monoclinic K₂PaI₈ [C2/m, No. 12] by r²SCAN+rVV10 → mean atomic volume 49.3 A^3/atom